compound  symmetry  method  remark  m$_e$* [m_e]
GeHf$_5$N$_8$  Pm  GGA-PBEsol  doubtful  0.44
ordered AlTe$_{0.25}$Se$_{0.25}$S$_{0.5}$  R3m  PBE+D4  -  0.41